First-principles data

Task: estimate the r²SCAN result for Sc2Ir in No. 62.
Answer: D(EF) 1.24 per eV per atom

Q: What does r²SCAN give for MgIr2B2 in No. 70?
A: The D(EF) is 0.079 per eV per atom.

Task: estimate the r²SCAN result for Ba2PdAuAl6 in No. 166.
Answer: D(EF) 0.24 per eV per atom

Task: estimate the r²SCAN result for Y3Pd2Ge4 in No. 12.
Answer: D(EF) 0.32 per eV per atom

Q: What does r²SCAN give for Sc5AgAl4 in P4/mmm?
A: The D(EF) is 0.62 per eV per atom.

Q: What does r²SCAN give for ScMnPd14 in No. 123?
A: The D(EF) is 1.01 per eV per atom.

Task: estimate the r²SCAN result for ScHf2Ir4Zn in R-3m.
Answer: D(EF) 0.44 per eV per atom

Q: What does r²SCAN give for Ni4IrGa5 in P4/mmm?
A: The D(EF) is 0.38 per eV per atom.

Task: estimate the r²SCAN result for Ca2Pd3P4 in No. 139.
Answer: D(EF) 0.37 per eV per atom

Q: What does r²SCAN give for Zr2Ir2Ga in Immm?
A: The D(EF) is 0.72 per eV per atom.

Task: estimate the r²SCAN result for Mn2FeNi in No. 119.
Answer: D(EF) 0.57 per eV per atom

Task: estimate the r²SCAN result for ErRhGe in No. 62.
Answer: D(EF) 0.37 per eV per atom